Relaxed structures from a DFT study of interstitial C at the Si core of the basal 90° Shockley partial in SiC (P63mc)

They can include metastable forms and reference structures, such as a clean host or a free molecule. Learned potentials proposed many of the starting structures, and made any amorphous part.

The defect in the dipole's cell (C449Si448), relaxed in r2SCAN:
897
Lattice="19.5304 -20.1947 -1.4829 17.7455 20.1947 1.5496 0 0 12.3107" pbc="T T T"
C 7.012 -2.979 -0.081
Si 5.333 -2.253 -0.098
C 19.099 -17.97 -0.017
Si 20.899 -17.346 -0.023
C 20.981 -15.452 -0.002
C 15.686 -15.425 0.001
Si 17.46 -14.802 0.004
Si 22.775 -14.827 0.001
C 17.497 -12.908 0.021
C 22.813 -12.922 0.025
Si 15.735 -12.276 0.024
Si 21.041 -12.286 0.025
Si 26.388 -12.316 0.047
C 10.427 -10.416 0.031
C 15.735 -10.397 0.039
C 21.051 -10.391 0.041
Si 13.962 -9.779 0.04
Si 19.272 -9.76 0.043
Si 24.619 -9.748 0.048
C 8.648 -7.95 0.008
Si 10.42 -7.356 0.041
C 31.815 -5.32 0.042
Si 6.935 -4.851 -0.029
Si 28.181 -4.581 0.042
C 33.738 -2.814 0.011
C 28.169 -2.606 0.009
Si 31.97 -2.156 0.008
C 26.398 -10.398 0.052
C 13.941 -7.901 0.055
C 19.251 -7.863 0.059
C 24.615 -7.831 0.059
C 29.974 -7.83 0.057
Si 15.696 -7.259 0.061
Si 21.023 -7.23 0.061
Si 26.4 -7.179 0.06
C 10.412 -5.507 0.064
C 15.645 -5.375 0.083
C 20.969 -5.338 0.076
C 26.383 -5.257 0.067
Si 12.139 -4.818 0.085
Si 17.393 -4.727 0.083
Si 22.739 -4.692 0.076
C 12.084 -2.934 0.131
C 17.278 -2.835 0.102
C 22.622 -2.797 0.088
Si 15.482 -2.219 0.117
Si 20.794 -2.186 0.092
Si 26.223 -2.078 0.1
C 15.255 -0.334 0.143
C 20.576 -0.302 0.097
Si 18.769 0.323 0.104
Si 24.038 0.372 0.147
Si 10.321 -2.407 0.157
C 25.824 -0.223 0.225
Si 13.427 0.278 0.193
C 9.897 -0.574 0.453
C 8.31 -0.558 1.103
C 29.627 -0.202 1.28
Si 7.891 -2.391 1.444
C 2.933 -0.318 1.423
Si 4.76 0.293 1.372
C 4.938 2.183 1.436
Si 6.777 2.767 1.442
Si 18.237 -17.334 1.524
C 23.656 -15.472 1.536
C 18.324 -15.442 1.539
Si 14.828 -14.779 1.544
Si 20.108 -14.813 1.54
Si 7.766 -7.349 1.541
C 7.78 -5.494 1.524
C 4.438 -2.875 1.453
Si 2.714 -2.214 1.459
Si 34.662 -2.187 1.549
Si 29.201 -2.053 1.521
C 34.869 -0.291 1.523
Si 36.678 0.332 1.522
Si 31.407 0.381 1.46
C 31.581 2.273 1.526
Si 33.355 2.88 1.535
Si 28.152 3.027 1.546
C 6.819 4.675 1.497
Si 10.43 10.435 1.547
C 15.8 12.308 1.538
C 21.099 12.285 1.538
Si 17.584 12.931 1.534
Si 22.871 12.889 1.538
Si 12.243 12.971 1.537
C 17.645 14.824 1.516
C 22.908 14.765 1.515
Si 14.101 15.482 1.516
Si 19.435 15.452 1.508
C 19.555 17.349 1.479
Si 17.811 17.995 1.485
C 14.854 -12.896 1.56
C 20.149 -12.913 1.56
C 25.487 -12.946 1.578
Si 13.089 -12.275 1.563
Si 18.382 -12.282 1.562
Si 23.711 -12.295 1.569
C 13.086 -10.408 1.575
C 18.388 -10.394 1.578
C 23.724 -10.39 1.583
Si 11.312 -9.806 1.572
Si 16.613 -9.765 1.581
Si 21.942 -9.755 1.583
Si 27.291 -9.748 1.594
C 11.302 -7.945 1.58
C 16.588 -7.875 1.597
C 21.927 -7.851 1.597
C 27.295 -7.82 1.598
Si 13.054 -7.297 1.595
Si 18.353 -7.242 1.601
Si 23.706 -7.21 1.6
Si 29.079 -7.172 1.593
C 13.02 -5.424 1.619
C 18.296 -5.354 1.618
C 23.663 -5.312 1.612
C 29.091 -5.239 1.584
Si 9.542 -4.917 1.604
Si 14.753 -4.752 1.626
Si 20.056 -4.713 1.619
Si 30.922 -4.661 1.579
Si 25.443 -4.649 1.613
C 19.937 -2.819 1.633
C 25.337 -2.753 1.626
C 30.992 -2.759 1.553
Si 18.127 -2.201 1.64
Si 23.478 -2.157 1.632
C 17.921 -0.315 1.65
Si 21.398 0.339 1.642
C 10.51 2.084 1.649
C 15.936 2.201 1.642
C 21.238 2.232 1.625
C 26.416 2.397 1.615
Si 12.303 2.768 1.645
Si 17.698 2.837 1.628
Si 22.974 2.883 1.622
C 12.236 4.671 1.603
C 17.612 4.726 1.604
C 22.915 4.767 1.599
C 28.174 4.872 1.556
Si 8.626 5.286 1.562
Si 14.019 5.33 1.6
Si 19.376 5.366 1.598
Si 24.658 5.437 1.593
Si 29.945 5.452 1.556
C 8.635 7.217 1.557
C 13.991 7.238 1.578
C 19.337 7.259 1.579
C 24.64 7.305 1.58
C 29.952 7.32 1.57
Si 12.203 7.862 1.571
Si 17.557 7.88 1.576
Si 22.866 7.898 1.578
Si 28.177 7.92 1.575
C 12.206 9.775 1.554
C 17.55 9.771 1.559
C 22.855 9.769 1.563
Si 15.775 10.406 1.555
Si 21.087 10.399 1.557
Si 26.396 10.382 1.569
C 9.558 -3.087 1.667
C 14.653 -2.859 1.655
Si 12.869 -2.26 1.679
C 23.18 -0.279 1.655
Si 16.106 0.309 1.671
C 12.578 -0.378 1.76
Si 26.596 0.541 1.801
Si 10.706 0.185 1.892
Si 28.827 0.546 2.746
Si 7.493 0.207 2.751
C 5.621 -0.36 2.881
Si 6.935 -4.852 3.048
C 7.012 -2.979 2.996
Si 5.334 -2.253 2.979
C 32.196 -0.257 3.037
Si 2.073 0.321 2.97
C 7.685 2.105 2.97
C 2.239 2.212 2.992
Si 4.055 2.826 2.983
Si 5.929 5.332 3.037
Si 22.07 15.423 3.046
C 16.892 17.364 3.029
C 19.1 -17.97 3.057
Si 20.899 -17.346 3.052
C 20.982 -15.452 3.075
C 15.686 -15.421 3.081
Si 17.46 -14.8 3.081
Si 22.775 -14.827 3.079
C 17.498 -12.907 3.098
C 22.813 -12.922 3.103
Si 15.735 -12.277 3.101
Si 21.041 -12.286 3.102
Si 26.388 -12.315 3.124
C 10.428 -10.416 3.107
C 15.735 -10.397 3.116
C 21.051 -10.391 3.119
C 26.398 -10.398 3.129
Si 13.962 -9.779 3.116
Si 19.272 -9.759 3.12
Si 24.619 -9.748 3.126
C 8.648 -7.951 3.086
C 13.941 -7.9 3.132
C 19.25 -7.863 3.137
C 24.614 -7.832 3.137
C 29.972 -7.83 3.132
Si 10.42 -7.356 3.118
Si 15.697 -7.258 3.139
Si 21.023 -7.23 3.139
Si 26.398 -7.179 3.139
C 10.412 -5.507 3.141
C 26.38 -5.26 3.146
C 31.809 -5.318 3.118
Si 28.175 -4.573 3.12
C 33.721 -2.807 3.089
C 28.135 -2.61 3.074
Si 31.935 -2.151 3.101
Si 34.011 0.347 3.058
C 34.193 2.239 3.074
C 28.993 2.382 3.061
Si 9.544 2.692 3.14
Si 30.754 2.939 3.07
C 9.527 4.625 3.119
C 14.934 4.709 3.145
C 20.271 4.74 3.141
C 25.539 4.833 3.131
C 30.805 4.813 3.089
Si 11.319 5.295 3.133
Si 16.708 5.353 3.139
Si 22.025 5.386 3.135
Si 27.299 5.454 3.112
C 11.309 7.218 3.111
C 16.67 7.251 3.118
C 21.993 7.271 3.119
C 27.294 7.319 3.113
Si 9.53 7.864 3.096
Si 14.883 7.872 3.114
Si 20.217 7.885 3.116
Si 25.519 7.913 3.116
C 9.536 9.786 3.085
C 14.881 9.771 3.096
C 20.206 9.769 3.099
C 25.511 9.774 3.108
Si 13.104 10.415 3.091
Si 18.437 10.404 3.094
Si 23.737 10.387 3.1
C 13.127 12.326 3.078
C 18.457 12.299 3.075
C 23.739 12.26 3.082
Si 14.919 12.944 3.074
Si 20.233 12.919 3.073
C 14.975 14.841 3.058
C 20.29 14.808 3.051
Si 16.777 15.465 3.051
C 15.646 -5.375 3.16
C 20.969 -5.338 3.155
Si 12.139 -4.818 3.162
Si 17.394 -4.727 3.161
Si 22.74 -4.692 3.158
C 12.085 -2.934 3.208
C 17.28 -2.834 3.181
C 22.621 -2.797 3.175
Si 10.321 -2.407 3.235
Si 15.483 -2.219 3.195
Si 20.793 -2.185 3.175
Si 26.209 -2.079 3.163
C 15.257 -0.334 3.222
C 20.565 -0.302 3.186
C 25.737 -0.23 3.234
Si 18.764 0.323 3.188
Si 23.989 0.373 3.196
C 13.245 2.17 3.196
C 18.599 2.216 3.17
C 23.848 2.267 3.161
Si 15.018 2.817 3.178
Si 20.349 2.853 3.162
Si 25.557 2.971 3.155
Si 13.428 0.278 3.272
C 9.898 -0.574 3.531
C 8.31 -0.558 4.181
C 29.598 -0.213 4.249
Si 4.759 0.293 4.449
C 4.438 -2.875 4.53
Si 7.891 -2.391 4.522
Si 2.713 -2.214 4.535
C 2.932 -0.318 4.498
C 4.938 2.183 4.513
Si 6.777 2.767 4.519
C 18.007 19.891 4.537
Si 18.244 -17.333 4.599
C 23.656 -15.472 4.613
C 18.326 -15.441 4.616
Si 14.83 -14.777 4.623
Si 20.109 -14.812 4.617
C 14.854 -12.895 4.638
C 20.15 -12.913 4.638
Si 13.089 -12.272 4.638
Si 18.382 -12.282 4.64
Si 23.712 -12.295 4.647
Si 11.312 -9.805 4.648
Si 7.766 -7.349 4.618
C 7.78 -5.494 4.601
C 30.97 -2.763 4.639
Si 34.664 -2.188 4.618
Si 29.093 -1.994 4.611
C 34.879 -0.293 4.587
Si 36.681 0.332 4.593
Si 31.349 0.418 4.562
C 31.569 2.296 4.617
Si 33.351 2.887 4.616
Si 28.154 2.957 4.633
C 6.819 4.675 4.574
C 28.177 4.83 4.643
Si 8.626 5.286 4.64
Si 29.94 5.438 4.636
C 8.635 7.217 4.634
C 29.95 7.311 4.649
Si 12.203 7.863 4.648
Si 28.179 7.921 4.65
C 12.206 9.775 4.631
C 17.549 9.771 4.636
C 22.855 9.769 4.641
Si 10.429 10.436 4.623
Si 15.775 10.407 4.632
Si 21.087 10.399 4.635
Si 26.397 10.381 4.646
C 15.8 12.309 4.614
C 21.099 12.285 4.615
Si 17.583 12.932 4.611
Si 22.871 12.888 4.616
Si 12.24 12.975 4.614
C 17.644 14.824 4.591
C 22.909 14.764 4.593
Si 14.092 15.488 4.593
Si 19.434 15.452 4.585
C 19.554 17.349 4.555
Si 17.809 17.995 4.56
C 25.487 -12.947 4.656
C 13.087 -10.406 4.651
C 18.388 -10.393 4.656
C 23.724 -10.39 4.661
Si 16.613 -9.765 4.658
Si 21.942 -9.754 4.661
Si 27.291 -9.749 4.671
C 11.302 -7.944 4.658
C 16.588 -7.875 4.675
C 21.928 -7.85 4.675
C 27.295 -7.823 4.675
Si 13.054 -7.297 4.672
Si 18.353 -7.242 4.678
Si 23.708 -7.208 4.678
Si 29.079 -7.173 4.669
C 13.02 -5.424 4.697
C 18.296 -5.354 4.696
C 23.668 -5.308 4.692
C 29.09 -5.245 4.661
Si 9.542 -4.917 4.681
Si 14.753 -4.752 4.704
Si 20.056 -4.712 4.698
Si 30.916 -4.652 4.657
Si 25.452 -4.645 4.695
C 9.558 -3.087 4.745
C 14.653 -2.859 4.733
C 19.937 -2.819 4.715
C 25.358 -2.741 4.715
Si 18.128 -2.201 4.721
Si 23.489 -2.152 4.716
C 17.921 -0.315 4.734
C 23.193 -0.275 4.744
Si 21.404 0.34 4.728
Si 26.554 0.482 4.725
C 10.51 2.084 4.726
C 15.936 2.201 4.721
C 21.239 2.232 4.704
C 26.412 2.359 4.685
Si 12.303 2.768 4.723
Si 17.698 2.837 4.708
Si 22.974 2.883 4.697
C 12.236 4.671 4.681
C 17.613 4.726 4.682
C 22.915 4.766 4.677
Si 14.019 5.33 4.678
Si 19.376 5.366 4.677
Si 24.658 5.437 4.666
C 13.991 7.238 4.656
C 19.338 7.259 4.658
C 24.639 7.305 4.655
Si 17.557 7.88 4.654
Si 22.866 7.898 4.655
Si 12.868 -2.26 4.756
C 12.578 -0.378 4.838
Si 16.107 0.309 4.752
C 28.219 -0.149 4.97
Si 10.706 0.185 4.969
Si 7.492 0.207 5.828
C 5.62 -0.36 5.959
Si 2.073 0.321 6.046
C 7.685 2.105 6.048
C 19.104 -17.97 6.135
Si 20.902 -17.346 6.13
Si 6.935 -4.851 6.125
C 7.012 -2.978 6.074
Si 5.333 -2.253 6.056
Si 31.958 -2.162 6.141
C 32.237 -0.263 6.083
Si 34.038 0.346 6.118
C 2.24 2.213 6.068
C 34.203 2.239 6.147
Si 4.055 2.826 6.06
Si 5.929 5.332 6.114
Si 14.918 12.944 6.149
Si 20.233 12.919 6.15
C 14.975 14.84 6.132
C 20.289 14.808 6.128
Si 22.07 15.423 6.123
Si 16.776 15.465 6.126
C 16.893 17.363 6.103
C 20.983 -15.451 6.152
C 15.689 -15.424 6.158
Si 17.464 -14.8 6.159
Si 22.776 -14.827 6.156
C 17.498 -12.907 6.176
C 22.814 -12.922 6.181
Si 15.735 -12.276 6.178
Si 21.041 -12.286 6.18
Si 26.388 -12.316 6.202
C 10.427 -10.413 6.184
C 15.735 -10.397 6.194
C 21.052 -10.39 6.196
C 26.398 -10.399 6.207
Si 13.962 -9.778 6.194
Si 19.273 -9.759 6.198
Si 24.619 -9.749 6.203
C 8.647 -7.949 6.163
C 13.941 -7.9 6.209
C 19.251 -7.862 6.214
C 24.615 -7.833 6.215
C 29.974 -7.833 6.209
Si 10.42 -7.355 6.196
Si 15.697 -7.258 6.216
Si 21.024 -7.229 6.217
Si 26.399 -7.182 6.217
C 10.412 -5.507 6.219
C 15.645 -5.375 6.238
C 20.971 -5.337 6.233
C 26.386 -5.264 6.228
C 31.815 -5.329 6.192
Si 12.139 -4.818 6.24
Si 17.393 -4.727 6.239
Si 22.742 -4.69 6.236
Si 28.191 -4.603 6.215
C 33.735 -2.813 6.164
C 28.182 -2.672 6.216
Si 26.259 -2.07 6.247
C 18.603 2.216 6.25
C 23.854 2.269 6.238
C 28.994 2.411 6.218
Si 9.544 2.692 6.217
Si 20.353 2.853 6.241
Si 30.765 2.944 6.172
Si 25.557 2.977 6.214
C 9.527 4.625 6.197
C 14.934 4.709 6.222
C 20.273 4.739 6.22
C 25.54 4.837 6.203
C 30.807 4.815 6.178
Si 11.319 5.295 6.21
Si 16.708 5.353 6.217
Si 22.027 5.385 6.214
Si 27.296 5.465 6.177
C 11.31 7.218 6.189
C 16.67 7.251 6.196
C 21.994 7.271 6.197
C 27.293 7.326 6.185
Si 9.53 7.863 6.173
Si 14.883 7.871 6.192
Si 20.217 7.885 6.194
Si 25.518 7.915 6.191
C 9.536 9.785 6.162
C 14.882 9.77 6.173
C 20.206 9.769 6.176
C 25.51 9.775 6.186
Si 13.104 10.414 6.167
Si 18.437 10.404 6.171
Si 23.736 10.388 6.177
C 13.127 12.324 6.152
C 18.457 12.3 6.152
C 23.739 12.261 6.16
C 12.084 -2.934 6.286
C 17.278 -2.835 6.259
C 22.628 -2.794 6.256
Si 10.321 -2.407 6.312
Si 15.482 -2.219 6.273
Si 20.798 -2.186 6.256
C 15.255 -0.334 6.3
C 20.58 -0.301 6.274
C 25.826 -0.198 6.306
Si 13.427 0.278 6.349
Si 18.771 0.324 6.271
Si 24.036 0.38 6.276
C 13.244 2.17 6.274
Si 15.018 2.817 6.256
Si 28.705 0.619 6.494
C 9.897 -0.574 6.608
C 8.309 -0.558 7.258
Si 4.759 0.293 7.526
C 4.438 -2.875 7.608
Si 7.89 -2.391 7.599
Si 2.713 -2.214 7.613
C 2.932 -0.318 7.576
C 29.777 -0.254 7.65
Si 31.506 0.372 7.648
C 4.938 2.183 7.59
Si 6.777 2.767 7.597
C 19.555 17.349 7.632
Si 17.81 17.994 7.636
C 18.008 19.891 7.612
Si 18.251 -17.332 7.679
C 23.656 -15.471 7.691
C 18.329 -15.44 7.694
Si 14.832 -14.778 7.699
Si 20.111 -14.811 7.695
C 14.854 -12.895 7.715
C 20.151 -12.912 7.715
C 25.487 -12.947 7.734
Si 13.09 -12.268 7.718
Si 18.383 -12.282 7.718
Si 23.712 -12.295 7.725
C 13.087 -10.403 7.73
C 18.388 -10.393 7.734
C 23.725 -10.39 7.739
Si 11.312 -9.804 7.727
Si 16.613 -9.764 7.736
Si 21.943 -9.753 7.739
Si 27.291 -9.751 7.749
C 11.302 -7.943 7.735
Si 7.766 -7.348 7.696
C 7.779 -5.493 7.679
C 29.107 -5.267 7.749
Si 30.938 -4.683 7.732
C 31.025 -2.785 7.712
Si 34.672 -2.189 7.695
Si 29.241 -2.111 7.697
C 34.885 -0.293 7.665
Si 36.687 0.332 7.67
C 31.598 2.268 7.695
Si 33.371 2.883 7.693
Si 28.139 3.073 7.731
C 6.819 4.675 7.652
C 28.17 4.9 7.728
Si 8.626 5.286 7.717
Si 24.661 5.437 7.745
Si 29.945 5.461 7.714
C 8.635 7.217 7.712
C 13.991 7.237 7.733
C 19.338 7.259 7.735
C 24.641 7.306 7.733
C 29.953 7.326 7.728
Si 12.203 7.862 7.726
Si 17.557 7.88 7.732
Si 22.866 7.898 7.732
Si 28.177 7.925 7.727
C 12.207 9.774 7.708
C 17.55 9.771 7.713
C 22.855 9.769 7.719
Si 10.43 10.434 7.7
Si 15.775 10.406 7.709
Si 21.087 10.399 7.712
Si 26.396 10.383 7.724
C 15.8 12.308 7.691
C 21.099 12.285 7.693
Si 17.583 12.931 7.688
Si 22.87 12.889 7.693
Si 12.243 12.968 7.689
C 17.644 14.824 7.668
C 22.908 14.765 7.67
Si 14.097 15.482 7.668
Si 19.435 15.452 7.662
C 16.588 -7.875 7.753
C 21.93 -7.849 7.753
C 27.297 -7.825 7.754
Si 13.054 -7.297 7.75
Si 18.353 -7.242 7.756
Si 23.71 -7.207 7.755
Si 29.086 -7.187 7.752
C 13.019 -5.424 7.775
C 18.296 -5.355 7.774
C 23.671 -5.306 7.77
Si 9.542 -4.917 7.759
Si 14.753 -4.752 7.781
Si 20.056 -4.713 7.775
Si 25.455 -4.64 7.769
C 9.558 -3.087 7.823
C 14.652 -2.86 7.81
C 19.936 -2.82 7.791
C 25.369 -2.732 7.791
Si 12.868 -2.26 7.834
Si 18.127 -2.202 7.798
Si 23.504 -2.154 7.795
C 17.921 -0.316 7.811
C 23.254 -0.271 7.831
Si 16.106 0.309 7.829
Si 21.433 0.342 7.811
Si 26.622 0.6 7.822
C 10.509 2.084 7.804
C 15.937 2.201 7.799
C 21.25 2.232 7.784
C 26.405 2.44 7.775
Si 12.303 2.768 7.8
Si 17.699 2.838 7.785
Si 22.985 2.883 7.776
C 12.236 4.671 7.758
C 17.613 4.726 7.76
C 22.919 4.765 7.756
Si 14.019 5.33 7.756
Si 19.377 5.367 7.754
C 12.577 -0.378 7.915
Si 10.705 0.185 8.047
Si 7.492 0.207 8.906
C 5.619 -0.36 9.037
Si 5.333 -2.253 9.134
Si 2.075 0.321 9.125
Si 28.979 0.553 9.069
C 7.684 2.105 9.126
C 2.241 2.213 9.147
Si 4.056 2.826 9.138
C 19.107 -17.97 9.215
Si 20.903 -17.345 9.209
C 20.984 -15.451 9.231
C 15.688 -15.425 9.234
Si 17.463 -14.801 9.236
Si 22.776 -14.827 9.235
C 8.647 -7.949 9.241
Si 6.934 -4.851 9.203
C 7.011 -2.978 9.152
C 33.75 -2.82 9.246
Si 31.988 -2.164 9.238
C 32.292 -0.273 9.197
Si 34.071 0.344 9.216
C 34.214 2.238 9.229
C 28.986 2.389 9.237
Si 30.774 2.944 9.232
C 30.805 4.814 9.247
Si 5.93 5.332 9.192
C 9.537 9.784 9.241
Si 13.105 10.412 9.245
Si 18.436 10.404 9.249
C 13.128 12.323 9.231
C 18.457 12.3 9.23
C 23.738 12.262 9.237
Si 14.92 12.941 9.227
Si 20.233 12.92 9.227
C 14.978 14.837 9.21
C 20.289 14.808 9.205
Si 22.07 15.423 9.201
Si 16.779 15.464 9.204
C 16.898 17.362 9.181
C 17.498 -12.908 9.253
C 22.814 -12.921 9.258
Si 15.735 -12.276 9.256
Si 21.041 -12.286 9.258
Si 26.388 -12.316 9.28
C 10.428 -10.41 9.264
C 15.735 -10.397 9.271
C 21.052 -10.39 9.274
C 26.399 -10.399 9.285
Si 13.962 -9.777 9.272
Si 19.272 -9.759 9.276
Si 24.62 -9.748 9.281
C 13.941 -7.9 9.287
C 19.251 -7.863 9.292
C 24.617 -7.831 9.292
C 29.977 -7.838 9.292
Si 10.42 -7.355 9.274
Si 15.696 -7.258 9.294
Si 21.024 -7.229 9.294
Si 26.402 -7.181 9.293
C 10.412 -5.507 9.297
C 15.645 -5.375 9.316
C 20.971 -5.337 9.31
C 26.39 -5.258 9.302
C 31.821 -5.328 9.276
Si 12.139 -4.818 9.318
Si 17.393 -4.728 9.317
Si 22.741 -4.691 9.311
Si 28.192 -4.597 9.276
C 17.277 -2.835 9.335
C 22.627 -2.796 9.327
C 28.196 -2.623 9.254
Si 20.798 -2.188 9.329
Si 26.271 -2.079 9.324
C 20.585 -0.303 9.342
Si 18.773 0.323 9.344
C 18.605 2.216 9.326
C 23.868 2.27 9.323
Si 9.544 2.692 9.295
Si 15.018 2.817 9.333
Si 20.355 2.853 9.318
Si 25.559 2.992 9.32
C 9.527 4.625 9.274
C 14.934 4.709 9.3
C 20.274 4.739 9.296
C 25.54 4.849 9.293
Si 11.319 5.295 9.288
Si 16.708 5.353 9.294
Si 22.027 5.386 9.291
Si 27.29 5.489 9.268
C 11.31 7.217 9.266
C 16.67 7.251 9.273
C 21.994 7.271 9.274
C 27.29 7.342 9.269
Si 9.53 7.863 9.251
Si 14.884 7.871 9.269
Si 20.217 7.886 9.271
Si 25.514 7.921 9.271
C 14.882 9.77 9.251
C 20.206 9.769 9.254
C 25.508 9.779 9.264
Si 23.735 10.39 9.255
C 12.084 -2.934 9.363
Si 10.32 -2.407 9.39
Si 15.481 -2.219 9.35
C 15.254 -0.334 9.376
C 25.993 -0.187 9.427
Si 13.427 0.278 9.427
Si 24.101 0.39 9.369
C 13.244 2.17 9.351
C 9.897 -0.574 9.686
C 8.309 -0.558 10.336
C 29.638 -0.206 10.607
Si 4.759 0.293 10.605
C 4.437 -2.875 10.686
Si 7.89 -2.391 10.677
Si 2.713 -2.214 10.692
C 2.931 -0.318 10.655
Si 31.447 0.383 10.705
C 4.937 2.184 10.669
Si 6.777 2.767 10.675
C 6.819 4.675 10.73
C 17.645 14.823 10.747
C 22.908 14.765 10.748
Si 14.106 15.477 10.749
Si 19.435 15.452 10.74
C 19.556 17.349 10.71
Si 17.813 17.994 10.715
C 18.01 19.891 10.692
Si 18.245 -17.333 10.756
C 23.656 -15.472 10.769
C 18.327 -15.441 10.772
Si 14.832 -14.776 10.777
Si 20.109 -14.812 10.773
C 14.855 -12.894 10.792
C 20.15 -12.913 10.793
C 25.487 -12.947 10.812
Si 13.09 -12.27 10.795
Si 18.382 -12.283 10.795
Si 23.712 -12.295 10.802
C 13.087 -10.405 10.808
C 18.388 -10.394 10.811
C 23.725 -10.39 10.816
Si 11.312 -9.805 10.806
Si 16.613 -9.765 10.814
Si 21.943 -9.754 10.816
Si 27.291 -9.75 10.827
C 11.302 -7.944 10.814
C 16.588 -7.875 10.83
C 21.929 -7.849 10.831
C 27.297 -7.822 10.831
Si 7.766 -7.348 10.774
Si 13.054 -7.297 10.829
Si 18.352 -7.242 10.833
Si 23.709 -7.208 10.833
Si 29.083 -7.179 10.828
C 7.779 -5.493 10.757
C 23.67 -5.307 10.845
C 29.099 -5.245 10.82
Si 9.542 -4.917 10.837
Si 30.931 -4.669 10.81
Si 25.452 -4.642 10.844
C 31.009 -2.764 10.786
Si 34.678 -2.19 10.78
Si 29.218 -2.073 10.764
C 34.901 -0.295 10.757
Si 36.695 0.332 10.755
C 31.586 2.273 10.761
Si 33.366 2.882 10.768
Si 28.153 3.034 10.797
C 12.236 4.671 10.836
C 17.613 4.726 10.836
C 22.917 4.765 10.833
C 28.173 4.878 10.79
Si 8.626 5.286 10.795
Si 14.019 5.33 10.833
Si 19.376 5.367 10.831
Si 24.656 5.443 10.828
Si 29.945 5.456 10.792
C 8.635 7.217 10.79
C 13.992 7.237 10.811
C 19.338 7.259 10.812
C 24.638 7.31 10.813
C 29.952 7.323 10.803
Si 12.204 7.861 10.804
Si 17.557 7.88 10.809
Si 22.864 7.9 10.811
Si 28.177 7.929 10.808
C 12.208 9.773 10.787
C 17.55 9.771 10.791
C 22.854 9.771 10.796
Si 10.431 10.431 10.781
Si 15.775 10.406 10.787
Si 21.086 10.4 10.79
Si 26.395 10.384 10.802
C 15.8 12.308 10.769
C 21.098 12.285 10.77
Si 17.584 12.931 10.766
Si 22.87 12.889 10.771
Si 12.245 12.965 10.77
C 13.019 -5.424 10.853
C 18.296 -5.355 10.851
Si 14.753 -4.752 10.859
Si 20.055 -4.714 10.851
C 9.558 -3.087 10.9
C 14.652 -2.86 10.888
C 19.934 -2.821 10.865
C 25.366 -2.734 10.856
Si 12.868 -2.26 10.912
Si 18.126 -2.202 10.873
Si 23.498 -2.157 10.864
C 17.919 -0.317 10.883
C 23.256 -0.274 10.888
Si 16.105 0.309 10.904
Si 21.432 0.341 10.874
C 10.509 2.084 10.882
C 15.936 2.201 10.875
C 21.248 2.231 10.859
C 26.421 2.404 10.861
Si 12.303 2.768 10.878
Si 17.698 2.838 10.861
Si 22.982 2.881 10.859
C 12.577 -0.378 10.993
Si 10.705 0.185 11.125
Si 26.646 0.564 11.083
Si 7.492 0.207 11.984
C 5.62 -0.36 12.115
Si 28.828 0.561 12.076
Si 2.074 0.321 12.206
C 7.684 2.105 12.204
C 2.24 2.213 12.226
Si 4.055 2.826 12.217
C 32.251 -0.267 12.253
Si 34.046 0.347 12.284
C 34.205 2.238 12.304
C 29.006 2.406 12.302
Si 30.766 2.947 12.307
C 30.81 4.819 12.323
Si 5.929 5.332 12.27
Si 27.294 5.473 12.34
C 11.31 7.218 12.344
C 27.292 7.332 12.343
Si 9.53 7.863 12.33
Si 14.884 7.871 12.347
Si 20.217 7.886 12.349
Si 25.516 7.918 12.349
C 9.536 9.784 12.319
C 14.882 9.77 12.329
C 20.206 9.769 12.332
C 25.51 9.777 12.342
Si 13.105 10.413 12.324
Si 18.436 10.404 12.327
Si 23.736 10.389 12.333
C 13.129 12.323 12.312
C 18.457 12.3 12.308
C 23.738 12.262 12.315
Si 14.921 12.941 12.307
Si 20.233 12.92 12.306
C 14.98 14.837 12.291
C 20.289 14.808 12.284
Si 22.07 15.423 12.279
Si 16.781 15.463 12.284
C 16.901 17.36 12.261
C 13.244 2.17 12.429
C 18.602 2.216 12.401
C 23.857 2.264 12.401
Si 9.544 2.691 12.373
Si 15.018 2.817 12.41
Si 20.351 2.853 12.394
Si 25.556 2.982 12.396
C 9.527 4.625 12.352
C 14.934 4.709 12.377
C 20.272 4.739 12.373
C 25.538 4.841 12.365
Si 11.319 5.295 12.366
Si 16.708 5.353 12.372
Si 22.025 5.386 12.369
C 16.67 7.251 12.351
C 21.993 7.271 12.352
C 18.009 19.891 13.777
